crystal, system, method, remark, result
reaction [Ga(H2O)6]³⁺ + C6H5O⁻ ⇌ [Ga(C6H5O)(H2O)5]²⁺ + H2O in aqueous solution, "ligand, in any protonation state: phenolate", DLPNO-CCSD(T)/CBS//B3LYP-D4 plus ωB97M-V/SMD solvation with no outer waters, the same calculation in ωB97M-V/SMD missed its lab check; the method's mean absolute error on like measurements is 9.5 log units, log10 of the binding constant at 25 °C 18.0
the aqueous equilibrium [Ru(H2O)6]³⁺ + C3H5O3⁻ ⇌ [Ru(C3H5O3)(H2O)4]²⁺ + 2 H2O, "ligand, in any protonation state: L-lactate", ωB97M-V/SMD//B3LYP-D4 with 12 explicit outer waters, this method missed its lab check; the method's mean absolute error on like measurements is 1.8 log units; a structure keeps a stray imaginary mode, log10 of the binding constant at 25 °C 6.3; standard Gibbs energy of reaction at 25 °C -35.9 kJ/mol
the aqueous equilibrium [Ru(H2O)6]³⁺ + C2H3N4⁻ ⇌ [Ru(C2H4N4)(OH)(H2O)4]²⁺ + H2O, "ligand, in any protonation state: 3-amino-1,2,4-triazole", PBE0-D3(BJ)/SMD//B3LYP-D4 with 12 explicit outer waters, the same calculation in ωB97M-V/SMD missed its lab check; the method's mean absolute error on like measurements is 2.2 log units, log10 of the binding constant at 25 °C 19.0
reaction [Ru(H2O)6]²⁺ + C3H4N2 ⇌ [Ru(C3H4N2)(H2O)5]²⁺ + H2O in aqueous solution, "ligand, in any protonation state: pyrazole", DLPNO-CCSD(T)/CBS//B3LYP-D4 plus ωB97M-V/SMD solvation with no outer waters, the same calculation in ωB97M-V/SMD missed its lab check; the method's mean absolute error on like measurements is 9.5 log units, log10 of the binding constant at 25 °C 8.9
reaction [Ga(H2O)6]³⁺ + CH2N5⁻ ⇌ [Ga(CH3N5)(OH)(H2O)4]²⁺ + H2O in aqueous solution, "ligand, in any protonation state: 5-aminotetrazolate", ωB97M-V/C-PCM//B3LYP-D4 with no outer waters, the same calculation in ωB97M-V/SMD missed its lab check, log10 of the binding constant at 25 °C 24.3
reaction [Al(H2O)6]³⁺ + C6H5O⁻ ⇌ [Al(C6H5O)(H2O)5]²⁺ + H2O in aqueous solution, "ligand, in any protonation state: phenolate", PBE0-D3(BJ)/SMD//B3LYP-D4 with 12 explicit outer waters, the same calculation in ωB97M-V/SMD missed its lab check; the method's mean absolute error on like measurements is 2.2 log units, log10 of the binding constant at 25 °C 4.3
the aqueous equilibrium [Pd(NH3)3(H2O)]²⁺ + NH3 ⇌ [Pd(NH3)4]²⁺ + H2O, -, DLPNO-CCSD(T)/CBS//B3LYP-D4 plus ωB97M-V/SMD solvation with no outer waters, the same calculation in ωB97M-V/SMD missed its lab check; the method's mean absolute error on like measurements is 9.5 log units, log10 of the binding constant at 25 °C 10.1
formation of [GeF6]²⁻ from [GeF5(H2O)]⁻ and F⁻ with loss of H2O in aqueous solution, -, LC-ωPBE-D3(BJ)/SMD//B3LYP-D4 with no outer waters, the same calculation in ωB97M-V/SMD missed its lab check; the method's mean absolute error on like measurements is 8.8 log units, log10 of the binding constant at 25 °C 16.2
solution-phase equilibrium H2PO4⁻ + [In(H2PO4)(H2O)5]²⁺ ⇌ [In(H2PO4)2(H2O)4]⁺ + H2O (solvent: water), "ligand, in any protonation state: phosphate", ωB97M-V/SMD//B3LYP-D4 with no outer waters, this method missed its lab check; the method's mean absolute error on like measurements is 8.1 log units, log10 of the binding constant at 25 °C 8.0; standard Gibbs energy of reaction at 25 °C -45.9 kJ/mol
aqueous equilibrium [Cu(NH3)2]⁺ + NH3 + H2O ⇌ [Cu(NH3)3(H2O)]⁺, -, r2SCAN-D4/SMD//B3LYP-D4 with 12 explicit outer waters, the same calculation in ωB97M-V/SMD missed its lab check; the method's mean absolute error on like measurements is 1.9 log units, log10 of the binding constant at 25 °C 0.1
ligand substitution reaction [Ir(NH3)2(H2O)4]³⁺ + NH3 → [Ir(NH3)3(H2O)3]³⁺ + H2O in water, -, ωB97M-V/SMD//B3LYP-D4 with no outer waters, this method missed its lab check; the method's mean absolute error on like measurements is 8.1 log units, log10 of the binding constant at 25 °C 13.7; standard Gibbs energy of reaction at 25 °C -78.1 kJ/mol
aqueous equilibrium [Sc(H2O)7]³⁺ + F⁻ ⇌ [ScF(H2O)5]²⁺ + 2 H2O, -, PBE0-D3(BJ)/SMD//B3LYP-D4 with 12 explicit outer waters, the same calculation in ωB97M-V/SMD missed its lab check; the method's mean absolute error on like measurements is 2.2 log units, log10 of the binding constant at 25 °C 7.9
complex formation equilibrium [Ga(H2O)6]³⁺ + C4H5NO4²⁻ ⇄ [Ga(C4H5NO4)(H2O)3]⁺ + 3 H2O in aqueous medium, "ligand, in any protonation state: L-aspartate", PBE0-D3(BJ)/SMD//B3LYP-D4 with 12 explicit outer waters, the same calculation in ωB97M-V/SMD missed its lab check; the method's mean absolute error on like measurements is 2.2 log units, log10 of the binding constant at 25 °C 17.1
formation of [Cu(C5H8NO2)(H2O)] and 3 H2O from [Cu(H2O)4]⁺ and C5H8NO2⁻ in aqueous solution, "ligand, in any protonation state: L-prolinate", r2SCAN-D4/SMD//B3LYP-D4 with no outer waters, the same calculation in ωB97M-V/SMD missed its lab check; the method's mean absolute error on like measurements is 8.8 log units, log10 of the binding constant at 25 °C 12.7
aqueous equilibrium [CdCl3(H2O)3]⁻ + Cl⁻ ⇌ [CdCl4]²⁻ + 3 H2O, -, r2SCAN-D4/SMD//B3LYP-D4 with 12 explicit outer waters, the same calculation in ωB97M-V/SMD missed its lab check; the method's mean absolute error on like measurements is 1.9 log units, log10 of the binding constant at 25 °C -3.3
equilibrium [VF5(H2O)](aq) + F⁻(aq) ⇌ [VF6]⁻(aq) + H2O, -, ωB97M-V/SMD//B3LYP-D4 with no outer waters, this method missed its lab check; the method's mean absolute error on like measurements is 8.1 log units, log10 of the binding constant at 25 °C 23.6; standard Gibbs energy of reaction at 25 °C -134.9 kJ/mol